reaction Al(CH3CH(CH2)CH3)2(Cp)* → Al(CH3CH(CH2)CH3)(Cp)* + CH3CH(CH2)CH3* on Al-terminated γ-TiAl(110)
functional: harmonic transition-state theory on RPBE//rev-vdW-DF2
remark: the saddle has no imaginary mode on a rigid slab
log10 of the site-normalized backward rate constant in s⁻¹ at unit coverages, 300 °C: 3.5
log₁₀ of the surface reaction probability per collision from the gas phase at 300 °C: -15.7

dissociation of adsorbed SiH3OC(CF3)(CHC(CF3)(O)) into adsorbed SiH2OC(CF3)(CHC(CF3)(O)) and an adsorbed H atom on the (211) surface of Ir
functional: harmonic transition-state theory on rev-vdW-DF2
remark: this method missed its lab check on barriers; a pose with a barely broken bond is lower; it probably has a faster way to split; the saddle is mainly another motion than the bond's breaking
log10 of the site-normalized backward rate constant in s⁻¹ at unit coverages, 300 °C: -3.3

SiI2N(CH3)2(ads) → SiIN(CH3)2(ads) + I(ads) on Si-terminated TaSi2(10-12)
functional: harmonic transition-state theory on RPBE//rev-vdW-DF2
remark: the surface itself rearranges
log10 of the site-normalized backward rate constant in s⁻¹ at unit coverages, 300 °C: 5.8

the reaction WO2Br2* → WOBr2* + O* on W(110)
functional: harmonic transition-state theory on optB88-vdW//rev-vdW-DF2
remark: the same calculation in rev-vdW-DF2 missed its lab check on barriers; the barrier may be far too high, as the path may not begin at the reactant's lowest pose; no saddle, as the path falls straight to the products; further bonds break past the saddle
log10 of the site-normalized backward rate constant in s⁻¹ at unit coverages, 300 °C: 6.7
log₁₀ of the surface reaction probability per collision from the gas phase at 300 °C: 0.0

*HCOOH + *F → *HCOO + *HF on Ru(0001)
functional: harmonic transition-state theory on RPBE//rev-vdW-DF2
log10 of the site-normalized backward rate constant in s⁻¹ at unit coverages, 300 °C: 9.7

decomposition CH2CH* → CH2C* + H* over Si-terminated PtSi(011), indexed with b < a < c
functional: harmonic transition-state theory on rev-vdW-DF2
remark: this method missed its lab check on barriers; the surface itself rearranges
log10 of the site-normalized backward rate constant in s⁻¹ at unit coverages, 300 °C: 3.3

NH3(a) + Br(a) → NH2(a) + HBr(a) on tetragonal MoSi2(112) (Si-terminated)
functional: harmonic transition-state theory on RPBE//rev-vdW-DF2
log10 of the site-normalized backward rate constant in s⁻¹ at unit coverages, 300 °C: 12.4

reaction Mo((CH3)3CN)* → Mo* + (CH3)3CN* on Mo/N-terminated β-Mo2N(001)
functional: harmonic transition-state theory on RPBE//rev-vdW-DF2
remark: the barrier may be too low, as DFT didn't follow the whole path
log10 of the site-normalized backward rate constant in s⁻¹ at unit coverages, 300 °C: 9.9

CN* dissociation to C* and N* on NiSi2(111) terminated by Si
functional: harmonic transition-state theory on optB88-vdW//rev-vdW-DF2
remark: the same calculation in rev-vdW-DF2 missed its lab check on barriers; the surface itself rearranges; a lower minimum than the products' lies just after the saddle; a much lower path may exist
log10 of the site-normalized backward rate constant in s⁻¹ at unit coverages, 300 °C: 4.8

*Mo(C2H5)Cl4 + *H → *MoCl4 + *C2H6 on Mo(110)
functional: harmonic transition-state theory on optB88-vdW//rev-vdW-DF2
remark: the same calculation in rev-vdW-DF2 missed its lab check on barriers; only an estimate, as no saddle converged; a reactant or product has no intact minimum; further bonds break past the saddle
log10 of the site-normalized backward rate constant in s⁻¹ at unit coverages, 300 °C: -5.0

carbon-depositing step COH* → OH* + C* on the (111) face of copper
functional: harmonic transition-state theory on rev-vdW-DF2
remark: this method missed its lab check on barriers; a lower minimum than the products' lies just after the saddle
log10 of the site-normalized backward rate constant in s⁻¹ at unit coverages, 300 °C: 3.4

the reaction RhCp(CO)2* + O* → RhCp(CO)* + CO2* on Rh(211)
functional: harmonic transition-state theory on rev-vdW-DF2
remark: this method missed its lab check on barriers; the saddle is only one stage's, and another may be higher; the barrier may be far too high, as the path may not begin at the reactant's lowest pose; DFT didn't follow the whole path
log10 of the site-normalized backward rate constant in s⁻¹ at unit coverages, 300 °C: 3.6